At the CCSD(T)//PBE0-D3(BJ) level, the gas-phase reaction Cu(OiPr) → Cu + OiPr (remark: not checked against measurements; the program warned about an electronic state) shows a DH_298 (bond dissociation enthalpy) of 279.7 kJ mol⁻¹.
At the CCSD(T)//PBE0-D3(BJ) level, the gas-phase reaction Cu(guan) → Cu + guan (guan: N,N'-diisopropyl-2-dimethylamidoguanidinato) (remark: not checked against measurements; the program warned about an electronic state) shows a DH_298 (bond dissociation enthalpy) of 289.9 kJ mol⁻¹.